DFT results

Ir (Fm-3m), under a constant hydrostatic pressure of 4 GPa, in shear on (111) along [11-2], other stresses relaxed, stress and strain counted from the hydrostatic state by r²SCAN (remark: past the first instability in r2SCAN) → smallest iridium–iridium separation at maximum stress between atoms that were neighbours at zero strain 2.67 angstrom, longest Ir–Ir bond length at peak stress (bonds as defined in the unstrained crystal) 2.94 angstrom